{"formula": "NH* + O* → OH* + N* on Ru(0001)", "xc": "rev-vdW-DF2", "remark": "this method missed its lab check", "ΔE‡ from the separately adsorbed reactants [eV]": 1.71}
{"formula": "surface reaction CH3C(O)2CHC(CH)O* + O* ⟶ CH3C(O)2CHC(C)O* + OH* on the Mo(110) slab", "xc": "RPBE//rev-vdW-DF2", "ΔE‡ from the separately adsorbed reactants [eV]": 1.48}
{"formula": "surface reaction CHNC(CH3)NC* + O* ⟶ CNC(CH3)NC* + OH* on the Rh(111) slab", "xc": "RPBE//rev-vdW-DF2", "ΔE‡ from the separately adsorbed reactants [eV]": 1.54}